{"formula": "rhombohedral SrAl", "sg": "R-3m", "xc": "PBEsol", "D(E) averaged from about 0.2 eV below to about 0.2 eV above EF [states/eV per atom]": 0.638, "average Fermi velocity [10⁵ m/s]": 3.206}